DFT results

- p(2×1)-O/Mo(110) (0.5 ML, threefold hollow), C atom (bonded to H, N and 2 C; one of 2 alike) of intact adsorbed SiH3(NiPr2), θ = 0.89 nm⁻²: r²SCAN+rVV10 (remark: at best metastable, as a reacted form is lower) bond length C-H 1.09 Å, bond length C-N 1.48 Å, bond length C-C 1.53 Å, height above the adsorbate-free surface's top heavy atom 3.9 Å
- methylated amorphous SiO2 (a model of SiOCH), with 2.8 Si-CH3 and 1.4 OH per nm², reaction OH* + Si(OH)(OtBu)3 → C12H27O4Si* + H2O (Si(OH)(OtBu)3 = tris(tert-butoxy)(hydroxy)silane), 1.45 nm² cell, gas at 10 Pa: transition-state theory on HSE06-D3(BJ)//r²SCAN+rVV10 (remark: r2SCAN+rVV10 missed its lab check on sticking probabilities; one patch of a glass that a learned potential made; the slab may have a lower form; with estimated vibrations) log10 of the rate constant of the reaction from the adsorbed state in s⁻¹ (250 °C) -2.4